Calculated properties

Calculations on an O atom (bonded to 2 Ga and 1 Zn; 2.90 Å from the defect) at an O vacancy holding one H (charge +1; as H on metal; the missing O was bonded to 2 In and 1 Ga; nearest metals Ga at 1.9 Å, In at 2.3 Å, In at 2.3 Å, Zn at 3.0 Å and In at 3.7 Å) in amorphous InGaZnO_x (In/Ga/Zn molar ratio 1/2/1) with r2SCAN (remark: such values missed their lab check; a learned potential made the glass) yield a ¹⁷O quadrupole coupling constant (C_Q) of -4.84 MHz and an EFG asymmetry parameter η of 0.66.
With r²SCAN+rVV10, we obtain for (001)-oriented polar orthorhombic Hf₀.₅Zr₀.₅O₂ (space group Pca2_1) between short-circuited titanium-terminated TiN(111) electrodes (8 cation planes thick, ordered alloy, rock-salt TiN strained to fit the film, abrupt single-domain model, polarization counted from cubic fluorite, with Nb in place of all the outermost cations and 1/2 O added for each outermost cation at its top interface, polarized toward the top interface, planes counted from the interface that the polarization points away from) (remark: not checked against measurements) a mean net Bader charge on the cations of cation layer 7 of 2.63 e and a mean net Bader charge on the cations of cation layer 8 of 1.78 e.
Calculations on the gas-phase reactant complex of MoOCl₃ + CH₃CH(CH₃)OH -> MoO(CH₃CH(CH₃)O)Cl₂ + HCl (protolysis) (multiplicity: doublet) with r²SCAN-D4//ωB97X-D3(BJ) (remark: not checked against measurements) yield a H_rel (298 K, separated reactants as zero) of -104.4 kJ/mol.
Calculations on the etch step (*O)SiF3 + CF3(g) → *OCF3 + SiF3(g) (CF3• breaking the last Si-O back bond, from the O side; once the site has reacted with 1 HF) on amorphous SiO₂ with 4.1 F/nm² (initial bond lengths at one Si site: Si–F 1.56, 1.56, 1.57 Å, Si–O 1.60 Å, cell area 1.45 nm²) with ωB97M-V//r²SCAN+rVV10 (remark: not checked against measurements; one patch of a glass that a learned potential made; one site of one small amorphous model; the surface is metastable, as it has a lower form) yield a ΔE_ads before reaction (negative if bound) of -0.18 eV, an overall reaction energy, separated reactants to separated products of 1.45 eV and a reaction energy to the adsorbed products, referenced to the separated reactants, excluding desorption of 1.66 eV.